Computed values

We ran rev-vdW-DF2 on the band of the bend of CH bonded to two C (mixed with the C-C stretch of CH bonded to two C; the highest in wavenumber of 9 such; one mode per cell) at the reacting site after the step N-H* + SiPh(OMe)3 → N-SiPh(OMe)2* + MeOH on β-Si3N4(0001) with 6.0 NH2 and 6.0 NH per nm² (1.5 nm² cell) (remark: such values missed their lab check in r2SCAN+rVV10; the product may have lower forms) and found that its wave number (harmonic) is 1471 cm-1.